Simulation summary

Compound; Case; Theory; Remark; Result
ZnO (P63mc) at a doping level of 2.6×10²¹ cm⁻³ (6.25% substitution of Zn by Si); regularly spaced neutral dopants, constrained to the pristine r2SCAN cell, no SO coupling; HSE06 on r²SCAN geometries; "not checked against measurements; the Fermi level is uncertain"; E_F − E_C 2.497 eV
InGaZnO4 (R3m) containing 3.1×10²¹ cm⁻³ of Hf_In defects (25% of In sites); gallium and zinc occupying different crystal layers, neutral dopant superlattice, r2SCAN cell parameters of the undoped host, SOC excluded; r²SCAN; not checked against measurements; "electron Fermi energy (E_F − E_c) from the unperturbed host band structure at the same carrier concentration 1.979 eV; rigid-band DOS at E_F of the host at the same n-type carrier concentration 3.4e+21 per eV per cm³"
InAs (F-43m) at a substitutional Si doping level of 2.8×10²⁰ cm⁻³ (In-site dopant fraction x = 1.56%); without spin-orbit coupling, r2SCAN+rVV10 cell size and shape kept as before doping, periodically spaced neutral dopants; r²SCAN; not checked against measurements; "electron Fermi energy (E_F − E_c) from the unperturbed host band structure at the same carrier concentration 1.201 eV; rigid-band DOS at E_F of the host at the same n-type carrier concentration 1.8e+21 per eV per cm³"
P-4m2 Si3Ge containing P_Ge substitutional defects at 3.8×10²⁰ cm⁻³ (3.12% of all Ge sites); ordered alloy phase, periodic dopants in the neutral charge state, undoped r2SCAN lattice vectors, spin-orbit effects omitted; HSE06 on r²SCAN geometries; not checked against measurements; "electron Fermi energy (E_F − E_c) from the unperturbed host band structure at the same carrier concentration 0.297 eV; rigid-band DOS at E_F of the host at the same n-type carrier concentration 3e+21 per eV per cm³"